Computed values

| formula | symmetry | system | functional | lowest optical phonon at the zone centre (negative if imaginary) [cm⁻¹] |
|---|---|---|---|---|
| MgCdSi2P4 | I-4 | +2.4% biaxial strain in the (001) plane | PET-MAD-S 1.6 (machine-learned potential) | 93.14 |
| D022 TaAl3 | I4/mmm | +0.75% shear strain between [100] and [001] | PBEsol | 162.6 |